DFT results

Q: What does DFT (PBEsol) give for the (001) surface plane of PbSeO₃ (lead selenite) in P2₁/m, No. 11 (19.2 Å film) (remark: doubtful: it includes the strain energy of another functional's geometry)?
A: The E_surf is 0.21 J m⁻².

Task: estimate the MACE-MPA-0 (machine-learned potential) result for a neutral vacant O site (Va_O) in delafossite copper indium oxide (28-atom cell, from the pure elements).
Answer: formation energy E_f 4.20 eV